amorphous phase of In-Ga-Zn-O with 4:2:3 cation stoichiometry, Zn atom (bonded to 3 O; to 4 O without the defect; 2.62 Å from the defect) at an O vacancy holding one H (charge +1; as H on metal; the missing O was bonded to 2 In and 2 Zn; nearest metals In at 2.0 Å, Zn at 2.2 Å, In at 2.3 Å, Zn at 2.6 Å and In at 3.4 Å) by DFT-r2SCAN (remark: not checked against measurements; a learned potential made the glass; without the cell's charged background, about 0.2 eV higher per unit of positive charge; with the core hole its sign may differ) → initial-state Zn 1s binding-energy shift (relative to its element's mean in the defect-free film) 0.71 eV, initial-state Zn 1s binding-energy shift (relative to the same atom without the defect) 0.40 eV
gas-phase reaction Si(CH3)3(N(CH3)2) + cyclo[NHSiH2NHSiH2] → Si(CH3)3(cyclo[NSiH2NHSiH2]) + HN(CH3)2, second reactant: a molecular model of a silazane ring of two Si; surface modeled: silicon nitride by transition-state theory with Eckart tunneling on r²SCAN-D4//ωB97X-D3(BJ) (remark: not checked against measurements; a structure keeps a stray imaginary mode) → log10 of the rate constant in cm³ molecule⁻¹ s⁻¹ (100 °C, high-pressure limit) -30.6, log10 of the rate constant in cm³ molecule⁻¹ s⁻¹ (200 °C, high-pressure limit) -27.6, log10 of the rate constant in cm³ molecule⁻¹ s⁻¹ (300 °C, high-pressure limit) -25.5, log10 of the rate constant in cm³ molecule⁻¹ s⁻¹ (400 °C, high-pressure limit) -24.1
Σ3 [1-10] asymmetric tilt grain boundary with (11-1)/(-1-15) boundary planes in fcc Rh by DFT-PBEsol (remark: the same calculation in r2SCAN missed its lab check) → grain boundary energy 1.400 J/m²
BAs (F-43m), glide on (111) with slip vector 1/2[1-10], in the shuffle set by LDA on r²SCAN geometries (remark: not checked against measurements) → unstable stacking fault energy (also relaxed sideways) 2818 mJ/m²
gas-phase dissociative ionization e⁻ + ZnCl(Me-amd) → ZnCl⁺ + Me-amd + 2 e⁻, Me-amd: N,N'-dimethylacetamidinato by PBE0-D3(BJ)//ωB97X-D3(BJ) (remark: not checked against measurements) → thermochemical threshold energy at 0 K 12.53 eV
clean (0001) facet of Ru, reaction [C5H7O2]* + HfCp2Cl2 → Cl* + [C5H7O2]Hf(C5H5)2Cl* (HfCp2Cl2 = dichlorobis(cyclopentadienyl)hafnium) at a full inhibitor layer of acetylacetone (enol) (bound by Hacac → C5H7O2* + ½ H2; 2.5 per nm²), less one molecule per cell,, 1.57 nm² cell, gas at 10 Pa by transition-state theory on r²SCAN+rVV10 (remark: not checked against measurements; the product can fall back, so it assumes a further step that takes 1 s; with estimated vibrations) → log10 of the net rate per site in s⁻¹, ignoring competing reactions (150 °C) 1.6, log10 of the net rate per site in s⁻¹, ignoring competing reactions (250 °C) -1.0, log10 of the net rate per site in s⁻¹, ignoring competing reactions (350 °C) -3.1
β-phase Si₃N₄(0001) with 6.0 nm⁻² NH₂ and 6.0 nm⁻² NH, with 6.0 nm⁻² NH₂ exchanged for F, reaction NH2(surface) + 1/2 F2(g) → F(surface) + 1/2 N2(g) + H2(g), 1.50 nm² cell by HSE06//r²SCAN+rVV10 (remark: not checked against measurements) → mean reaction energy (from zero up to this coverage) -2.82 eV
clean (110) surface of NiAl, surface Ni atom (bonded to 6 Al and 4 Ni, and to Cl of the adsorbate; 0.2 Å below the adsorbate-free surface's top heavy atom; one of 3 alike) beside reacted WCl6 (split into Cl4W (on Al and Ni) and 2 × Cl (on Al and Ni)), coverage 1.08 per nm² by r²SCAN ΔSCF on r²SCAN+rVV10 geometries (remark: its lab check passed, but had no case like this; other products may be lower) → core-level Ni 2p3/2 binding energy (from the Fermi level, calibrated to one measured line) 852.55 eV, core-level Ni 2p3/2 binding-energy shift (relative to the substrate's own line) -0.32 eV, initial-state part of the Ni 2p3/2 shift (relative to the substrate's own line) -0.37 eV, final-state (screening) part of the Ni 2p3/2 shift (relative to the substrate's own line) 0.05 eV
substrate-free Hf₀.₅Zr₀.₅O₂ film 2 cation layers thick, cut parallel to the (001) plane of the tetragonal P42/nmc crystal, indexed on a 3.6 × 3.6 × 5.2 Å cell, Hf and Zr in alternate planes, bare, held to its symmetry by HSE06 on r²SCAN+rVV10 geometries (remark: not checked against measurements; keeps its phase only while its symmetry is held; the k-mesh can miss a band edge) → ionisation energy (mean of both faces) 8.28 eV, electron affinity (mean of both faces) 2.84 eV, calculated band gap (counting any surface states) 5.44 eV
amorphous phase of In-Ga-Zn-O with 5:1:3 cation stoichiometry, Zn atom (bonded to 5 O; 2.24 Å from the defect) at an O vacancy (charge +2; the missing O was bonded to 2 In and 1 Zn; nearest metals Zn at 2.2 Å, In at 2.3 Å, In at 2.7 Å, Zn at 3.2 Å and In at 3.3 Å) by DFT-r2SCAN (remark: such values missed their lab check; a learned potential made the glass) → quadrupole coupling C_Q of ⁶⁷Zn -23.0 MHz, field-gradient asymmetry η 0.14
the gas-phase ion-pair formation e⁻ + GaMe3 → GaMe2⁺ + CH3⁻ + e⁻ by r²SCAN-D4//ωB97X-D3(BJ) (remark: not checked against measurements) → thermochemical threshold energy at 0 K 9.11 eV
4H-SiC, W atom occupying a Si lattice site, 4H polytype, charge +1, spin 1/2, on the quasi-cubic site of Si, about Cs symmetry, nucleus: Si with 4 C at 1.87 to 1.88 Å, 3.14 Å from the atom with the most spin, mean of 2 alike by r²SCAN on HSE06 geometries (remark: the isotropic part lacks core polarization) → isotropic ²⁹Si hyperfine coupling a -62.0 MHz, axial ²⁹Si hyperfine coupling b (A∥ = a + 2b) -4.03 MHz
clean (110) surface of InP, F atom (bonded to P of the surface) of reacted F2 (split into F (on P) and F (on In)), coverage 0.68 per nm² by r²SCAN ΔSCF on r²SCAN+rVV10 geometries (remark: not checked against measurements; other products may be lower) → core-level F 1s binding-energy shift (relative to F bonded to F in gaseous F2) -5.93 eV, initial-state part of the F 1s shift (relative to F bonded to F in gaseous F2) -2.30 eV, final-state (screening) part of the F 1s shift (relative to F bonded to F in gaseous F2) -3.63 eV
substitutional N at the O site in amorphous InGaZnO₄, at an O site originally bonded to Ga at 1.92 Å, Zn at 1.94 Å, Zn at 1.99 Å, Zn at 2.06 Å by HSE06 (relaxed in HSE06) (remark: a learned potential made the glass; not checked against measurements, and a related check on crystals missed; one site in one model) → transition level below conduction band (+1/0) 1.07 eV, transition level below conduction band (0/-1) 1.38 eV, transition level above valence band (+1/-1) 1.30 eV, transition level above valence band (+1/0) 1.45 eV, transition level above valence band (0/-1) 1.14 eV
P at the Σ13 (510)[001] symmetric tilt grain boundary in bcc Mo, 1.32 solute atoms per nm² by DFT-PBEsol (remark: the same calculation in r2SCAN missed its lab check) → segregation energy from its most stable site in bulk Mo (negative if bound) (most stable site) -2.25 eV
w-Al₀.₆₇Sc₀.₃₃N(0001) capacitor (Al(111) electrodes, shorted, V = 0), 8 cation planes thick, ordered alloy with zigzag chains of the rarer cation, fcc Al strained to fit the film, abrupt single-domain model, with 1/3 O added for each outermost cation at its top interface, polarized away from the top interface, planes counted from the interface that the polarization points away from by r²SCAN+rVV10 (remark: not checked against measurements; an electrode reconstructed) → mean cation Bader charge in cation plane 1 2.23 e, mean cation Bader charge in cation plane 2 2.23 e, mean cation Bader charge in cation plane 3 2.23 e, mean cation Bader charge in cation plane 4 2.23 e, mean cation Bader charge in cation plane 5 2.23 e, mean cation Bader charge in cation plane 6 2.23 e
bare alpha-Al₂O₃ (0001), F atom (in C2H6FSi; bonded to Si, and to Al of the surface) of reacted SiMe3F (split into C2H6FSi (on Al and O) and CH3 (on Al)), coverage 0.73 per nm² by r²SCAN ΔSCF on r²SCAN+rVV10 geometries (remark: not checked against measurements; other products may be lower) → core-level F 1s binding-energy shift (relative to F bonded to Si in gaseous SiMe3F) 0.92 eV, initial-state part of the F 1s shift (relative to F bonded to Si in gaseous SiMe3F) 2.11 eV, final-state (screening) part of the F 1s shift (relative to F bonded to Si in gaseous SiMe3F) -1.19 eV
W on Ga's site with added H near the interface of amorphous SiO₂ on amorphous InGaZnO₄ (model 2), 6.8 Å into the amorphous InGaZnO4 from interface 1 by DFT-r2SCAN (remark: one site in one model; includes a wider rearrangement of the stack; binding against interstitial H probably comes from the glass's unlike sites, not an attraction; an unsure charge correction; not checked against measurements) → binding energy (positive if bound) relative to interstitial H 5.0 Å into the amorphous InGaZnO4 (Fermi level at mid-gap of amorphous InGaZnO4) 0.74 eV
hydroxylated m-ZrO₂(-111) surface at a bridging OH coverage of 4.5 nm⁻², band of the O-H stretch of OH bonded to two Zr (the higher in wavenumber of 2 such; one mode per cell) at the reacting site after the step O-H* + MoO2Cl2 → O-MoO2Cl* + HCl, 1.3 nm² cell by rev-vdW-DF2 (remark: not checked against measurements; the product may have lower forms) → infrared intensity (per cell, field normal to the surface) 17 km/mol
the gas-phase dissociative ionization e⁻ + SbOBr2 → SbOBr + Br⁺ + 2 e⁻ by ωB97M-V//ωB97X-D3(BJ) (remark: not checked against measurements) → thermochemical threshold energy at 0 K 12.91 eV
TiI on Si-precovered (8.8 nm⁻²), Si-terminated C54-TiSi₂(111), 1.36 nm² cell by rev-vdW-DF2 → net Bader charge on the adsorbate 0.77 e, work function change on adsorption 0.20 eV, highest harmonic wavenumber of the adsorbate 292 cm-1
bare TiN(100) slab, reaction Mo(PhEt)2 → C16H19Mo* + H* (by C-H scission, on the surface's metal atoms; Mo(PhEt)2 = bis(ethylbenzene)molybdenum) at a full inhibitor layer of acetylacetone (enol) (bound by Hacac → C5H7O2* + ½ H2; 3.4 per nm²), less one molecule per cell,, 1.78 nm² cell by rev-vdW-DF2//r²SCAN+rVV10 (remark: not checked against measurements; a product has no bond to the surface, and might desorb; its electronic state is in doubt) → reaction energy (from the separated reactants to the adsorbed products) 1.04 eV
elementary step CH₂NH₂* + * → CHNH₂* + H* on θ-CuAl₂(001) with Al termination by harmonic transition-state theory on rev-vdW-DF2 (remark: this method missed its lab check on barriers) → log10 of the forward rate constant in s⁻¹ (200 °C) -0.9, log10 of the forward rate constant in s⁻¹ (300 °C) 1.6, log10 of the forward rate constant in s⁻¹ (400 °C) 3.3, log10 of the backward rate constant in s⁻¹ (300 °C, per site at unit coverages) 0.0
gas-phase DEA process e⁻ + Sn(OH) → Sn + OH⁻ by r²SCAN-D4//ωB97X-D3(BJ) (remark: not checked against measurements; an atom's spin-orbit lowering may be too small) → thermochemical threshold energy at 0 K 2.11 eV
gas-phase reaction RhCl(CO)2 → Rh(CO)2 + Cl by optB88-vdW//PBE0-D3(BJ) (remark: not checked against measurements) → reaction enthalpy at 298 K 363.8 kJ/mol
OH adsorbed on Cu(111) by rev-vdW-DF2 → shortest bond from adsorbate O to surface Cu 2.02 Å, O-H bond length within the adsorbate 0.97 Å
free pair of neutral aluminum and cadmium atoms, lowest electronic state found, head-on collision, by centre-of-mass energy by scalar-relativistic LDA (remark: not checked against measurements) → distance of closest approach (at 1000 eV) 0.527 Å, distance of closest approach (at 3000 eV) 0.3568 Å
Be₂CaGe₂ (P4/nmm), r2SCAN structure by DFT-r2SCAN → product ρλ of resistivity and mean free path (constant mean free path, along a) 15.0 ×10⁻¹⁶ Ω m², product ρλ of resistivity and mean free path (constant mean free path, along c) 124 ×10⁻¹⁶ Ω m², product ρλ of resistivity and mean free path (constant mean free path, from the conductivity's mean over directions) 21.3 ×10⁻¹⁶ Ω m²
N3≡Si• dangling bond near the Si₃N₄/Al₀.₂₅Ga₀.₇₅N polar-face interfaces, 5.1 Å into the amorphous Si3N4 from interface 2, the N face, (000-1), of Al0.25Ga0.75N against Si3N4, total charge 0, reaction: Si• + H2 → Si-H + H by HISS + transition-state theory with a kT/h prefactor (remark: one path at one site in one model; not checked against measurements) → log10 of the zero-point-corrected forward rate per second (at 125 °C) 9.0, log10 of the zero-point-corrected forward rate per second (at 400 °C) 10.8
H-terminated Ge(110) (one H per surface Ge atom), etch step (*Ge)(*GeH)2GeF + HF(g) → (*Ge)(*GeH)GeF2 + *GeH2 (HF breaking the Ge-Ge chain bond), 1.36 nm² cell by rev-vdW-DF2//r²SCAN+rVV10 (remark: r2SCAN+rVV10 missed its lab check on barriers) → activation barrier (from the adsorbed state) 1.93 eV, transition-state energy (relative to the separated reactants) 1.51 eV, reverse barrier 1.03 eV
Pd₂LuSi₂ (I4/mmm) by PBEsol + Boltzmann transport (remark: the same calculation in r2SCAN missed its lab check) → phonon-limited resistivity at 295 K (along a) 23.0 μΩ cm, phonon-limited resistivity at 295 K (along c) 9.61 μΩ cm, phonon-limited resistivity at 295 K (averaged over directions) 15.7 μΩ cm
gaseous Se(SH)2, name: bis(sulfanyl)selenium by ωB97M-V//ωB97X-D3(BJ) → change in the cation's energy on relaxing from the neutral's geometry -0.78 eV